DFT results

| formula | space group | system | method | remark | result |
|---|---|---|---|---|---|
| alpha-antimony tritelluride | - | substitutional Nb on the Sb site (NbSb), 1 in 14 | PBEsol+SOC | - | net magnetic moment of the simulation cell (spin only) 1.91 μB; highest spin moment of any atom 1.108 μB; maximum absolute local orbital moment 0.074 μB |
| Ra2TeF2 | I4/mmm | (100) surface, 8.9 Å film | HSEsol | - | electron affinity 1.56 eV |
| CuCo2Ti2 | P4/mbm, No. 127 | (100) slab, 10.0 Å film | r²SCAN | - | electron work function 3.93 eV |
| Mg3Cd3S5Te | Cm | As substituting for S (site 3 of 5), 1 in 15 | r²SCAN | doubtful | net magnetic moment of the simulation cell (spin only) 0.000 μB; highest spin moment of any atom 0.177 μB |
| Al5NiRu5Nb | I-4m2, No. 119 | neutral Al-site vacancy (VAl) (site 3 of 3), 24-atom cell, from the pure elements | GGA-PBEsol | - | formation energy 4.22 eV |
| Pd2SnSe3 | P-3 | neutral He interstitial, 36-atom cell, from the pure elements | GGA-PBEsol | - | formation energy 0.95 eV |
| MnFe2Ni | P4mm | - | HSE | - | density of states N(E) averaged over approximately E_F ± 0.2 eV 0.304 states/eV per atom; DOS spin polarization near E_F -35.80 %; highest spin moment of any atom 3.540 μB |
| BiAu6In3Sb2 | Cm, No. 8 | - | BLYP | doubtful: it includes the strain energy of another functional's geometry | formation energy referenced to the R3m phases of InAu2Sb and InAu2Bi 0.531 meV atom⁻¹ |
| Hf3Zr3MnSn2 | P31m | - | r²SCAN | - | cell length a 7.906 Å; unit-cell parameter c 3.517 Å |
| Y4Mg5Ca | P4/mmm, No. 123 | - | HSE | - | density of states N(E) averaged over approximately E_F ± 0.2 eV 0.803 states/eV per atom |
| Zn6HfSc2 | P6/mmm, No. 191 | neutral Hf-on-Sc antisite (HfSc), 27-atom cell | AM05 | - | density of states N(E) averaged over approximately E_F ± 0.4 eV 0.677 states/eV per atom |
| ZnFe4Hf5 | P4/mmm, No. 123 | - | GGA-PBEsol | - | computed band gap 0.00 eV |
| Cr3V4 | Cm, No. 8 | (010) slab, 5.8 Å film | r2SCAN+rVV10 | - | density of states N(E) averaged over approximately E_F ± 0.2 eV 1.344 states/eV per atom |
| Al3TiSc4 | P4/mmm, No. 123 | neutral Ti-site vacancy (VTi), 32-atom cell, from the pure elements | rev-vdW-DF2 | doubtful: it includes the strain energy of another functional's geometry | formation energy 0.16 eV |
| Co2RhHf3 | Cmmm, No. 65 | (100) slab, 9.0 Å film | r²SCAN | - | surface energy per unit area 1.62 J m-2 |
| HgCd3MgO5 | Cm, No. 8 | - | MACE-MPA-0 (machine-learned potential) | - | θ_D from the mean sound velocity 303.5 K |